First-principles data

| Crystal | Theory | Shortest adsorbate-to-substrate Si–Ti bond distance [Å] | Shortest bond from adsorbate Si to surface Si [Å] | Shortest adsorbate-to-substrate H–Ti bond distance [Å] | Shortest adsorbate-to-substrate I–Ti bond distance [Å] | Si-H bond length of the adsorbed species [Å] | Si-I bond length of the adsorbed species [Å] |
|---|---|---|---|---|---|---|---|
| SiHI(ads) on TiSi(210) (Si-term., b < c < a) | rev-vdW-DF2 | 2.56 | 2.59 | 1.96 | 2.84 | 1.58 | 2.74 |